First-principles data

Formula & Space group & Case & Functional & Remark & on-site force constant of Ir along the softest direction [eV/Å²] & on-site IFC of Ir (intermediate axis) [eV/Å²] & on-site IFC of Ir (stiffest axis) [eV/Å²] \\
\hline
4H-SiC & P6$_3$mc & iridium on the carbon site, 4H, Ir_C(k), q = -1, Ir atom relaxed off-site & DFT-HSE06 & from a small supercell, whose images affect the defect strongly & 24.9 & 25.4 & 32.7 \\